| Crystal | Space group | Functional | Remark | Result | experiment |
|---|---|---|---|---|---|
| Na₃ScNp₂Se₆ | No. 12 | r²SCAN+rVV10 shifted to the HSE06 gap | - | static refractive index n(0) 2.62; electronic part of the relative permittivity (εel) 6.84; index of refraction at 589 nm 3.03; optical birefringence (λ → ∞) 0.469; Δn at 589 nm 0.865; E_onset (direct absorption, α = 1/μm) 1.70 eV | - |
| Y₅Al₄ | No. 12 | r²SCAN | - | first-neighbor distance r(Al–Al) 2.63 Å; shortest Y–Al bond length 3.04 Å | - |
| L12 FePd₃ | - | r²SCAN | - | net spin moment 1.11 Bohr magnetons per atom | saturation moment per atom 1.06 μB (Cu3Au type, 300 K) |
| BiCdO₂At | No. 11 | HSE06 | - | computed direct band gap 2.66 eV; computed E_gap with SO coupling 1.56 eV; computed minimum vertical band gap in the presence of SOC 1.84 eV | - |
| CrVS3 | P21/m | r²SCAN | - | dE_g/dP 1.4 meV/GPa; computed hydrostatic deformation potential of the gap (dE_g/dlnV) -0.09 eV; computed rate of change of the minimum vertical gap with the natural logarithm of volume -0.18 eV; logarithmic volume derivative of the magnetic moment 0.39; B 69.0 GPa | - |
| NaYbP₂O₇ | No. 14 | r²SCAN | - | hole eff. mass (b direction) 22 m_e; a-axis hole effective mass 24 m_e | - |
| CsLaCdSe₃ | No. 63 | HSE06 | - | computed band gap 3.04 eV | - |
| Cs₂HgSn₃Br₈ | No. 160 | r²SCAN+rVV10 | - | average Bader charge of Cs 0.86 e; average Bader charge of Hg -0.03 e; average Bader charge of Sn 1.20 e; average Bader charge of Br -0.66 e | - |
| Heusler Ni₂MnGe | No. 225 | r²SCAN | metallic, and in good metals electrons carry most of the heat | bulk/shear modulus ratio 4.94; longitudinal wave velocity 5.10 km s⁻¹; transverse elastic wave velocity vt 2.04 km s⁻¹; average elastic wave velocity vm 2.31 km s⁻¹; θ_Debye 300 K; κL,min 0.97 W m-1 K-1 | - |
| HgC₄N₂H₄Cl₂ | No. 12 | r²SCAN+rVV10 | - | dE_g/dP -132 meV/GPa; computed hydrostatic deformation potential of the gap (dE_g/dlnV) 2.73 eV; computed rate of change of the minimum vertical gap with the natural logarithm of volume 2.00 eV; B 20.7 GPa | - |
| ScIrIn₂ | No. 63 | r²SCAN | - | Vzz(Sc) 5.82 ×10²¹ V/m²; asymmetry parameter of the electric field gradient at Sc 0.60; magnitude of CQ(Sc) 31.0 MHz; max. NQR freq. (Sc) 6.38 MHz; Vzz(In) -10.4 ×10²¹ V/m²; asymmetry parameter of the electric field gradient at In 0.08 | - |
| CsTi3F9 | C2/m | HSE06 | - | computed band gap in one spin channel 9.02 eV | - |
| TlPbCo₂Cl₈ | No. 148 | r²SCAN+U+rVV10 | - | shortest Co–Cl bond length 2.20 Å; shortest Pb–Cl bond length 2.79 Å; shortest Tl–Cl bond length 3.48 Å | - |
| Rb₈Au₃Br₄Cl | No. 166 | r²SCAN+rVV10 | - | E_hull 50 meV per atom; E_coh 2.91 eV per atom; density 4.28 g/cm3; energy of formation including the spin-orbit interaction -1.298 eV per atom | - |
| Pd₅GeBi | No. 123 | r²SCAN | - | ωp 4.17 eV; rms electron group velocity at EF 5.33 ×10⁵ m/s; resistivity–mean free path product (ρλ) 16.0 ×10⁻¹⁶ Ω m²; minimum plasma frequency 4.09 eV; largest intraband plasma frequency 4.21 eV; ρλ product along the best axis 15.1 ×10⁻¹⁶ Ω m² | - |
| Ba2Mg3H10 | C2/m | r²SCAN | - | average atomic basin volume of barium from Bader analysis 25.8 Å^3; average atomic basin volume of magnesium from Bader analysis 5.8 Å^3; average atomic basin volume of hydrogen from Bader analysis 12.1 Å^3 | - |
| Ca₄Ni₂Ga₃ | No. 12 | r²SCAN | - | average volume per atom 22.5 A^3/atom | - |
| Na₂LiBi | No. 194 | r²SCAN+rVV10 | - | average Bader charge of Na 0.78 e; average Bader charge of Li 0.86 e; average Bader charge of Bi -2.41 e | - |
| NH₄BPO₄F | No. 198 | r²SCAN | - | number of 2p electrons per nitrogen atom in filled states 4.2; centre of gravity of the occupied N 2p states with respect to the top of the valence band -6.57 eV; number of 1s electrons per hydrogen atom in filled states 0.4; centre of gravity of the occupied H 1s states with respect to the top of the valence band -6.59 eV; number of 2p electrons per boron atom in filled states 1.0; centre of gravity of the occupied B 2p states with respect to the top of the valence band -6.01 eV | - |
| Si6O7Cl10 | P21/m | r²SCAN+rVV10 | - | computed direct band gap 6.26 eV | - |
| Tl2Ce2MnS6 | C2/m | r²SCAN+rVV10 | - | E_hull 86 meV per atom; E_coh 4.59 eV per atom; density 5.22 g/cm3; energy of formation including the spin-orbit interaction -1.355 eV per atom | - |
| ScAuGa₅ | No. 123 | r²SCAN | - | G-modulus 18.8 GPa; Young's modulus 52.6 GPa; Poisson's ratio 0.40; density 7.75 g/cm3; B 84.1 GPa; universal anisotropic index 1.2 | - |
| Tutton salt Rb₂Mg(SeO₄)₂·6H₂O | - | r²SCAN | - | elastic modulus c11 35.1 GPa; elastic modulus c12 18.2 GPa; elastic modulus c13 21.9 GPa; elastic modulus c22 41.4 GPa; elastic modulus c23 14.2 GPa; elastic modulus c33 43.3 GPa | - |
| Nb2RhSi2 | C2/m | r²SCAN | - | shortest Rh–Si bond length 2.30 Å; shortest Nb–Si bond length 2.62 Å | - |
| LiCoPO4 | Pnma | r²SCAN+U | - | Vzz(Li) -0.082 ×10²¹ V/m²; asymmetry parameter of the electric field gradient at Li 0.36; magnitude of CQ(Li) 0.079 MHz; max. NQR freq. (Li) 0.040 MHz; Vzz(Co) 10.2 ×10²¹ V/m²; asymmetry parameter of the electric field gradient at Co 0.47 | - |
| La₃Ir₂Ga₉ | No. 71 | r²SCAN | - | volume-normalized absorption cross section of a small nanosphere in water (400–700 nm) 13 μm²/μm³; volume-normalized absorption cross section of a small nanosphere in water (700–1350 nm) 4.0 μm²/μm³ | - |
| CaNi₃RhC | No. 191 | r²SCAN | - | average Bader charge of Ca 1.34 e; average Bader charge of Ni 0.07 e; average Bader charge of Rh -0.58 e; average Bader charge of C -0.96 e | - |
| Sc3Mg2Al | P4/mmm | r²SCAN | - | Vzz(Mg) 0.31 ×10²¹ V/m²; asymmetry parameter of the electric field gradient at Mg 0.00; magnitude of CQ(Mg) 1.51 MHz; max. NQR freq. (Mg) 0.454 MHz; Vzz(Al) -1.03 ×10²¹ V/m²; asymmetry parameter of the electric field gradient at Al 0.00 | - |
| trirutile Fe₂TeO₆ | - | r²SCAN+U | - | Fe spin moment magnitude (with SOC) 4.02 Bohr magnetons | - |
| CsCoC₄O₄ | No. 82 | r²SCAN+SOC | - | hole-band spin splitting 17 meV; conduction-band spin splitting 0.00 meV | - |
| NaHF2 | Pnnm | r²SCAN | - | average atomic basin volume of sodium from Bader analysis 8.1 Å^3; average atomic basin volume of hydrogen from Bader analysis 0.9 Å^3; average atomic basin volume of fluorine from Bader analysis 17.3 Å^3 | - |
| Cs₃Rb₃ZnCoO₅ | No. 8 | r²SCAN+U | - | mh* at 5° from [101] 30 m_e; mh* at 3° from [10−1] 39 m_e | - |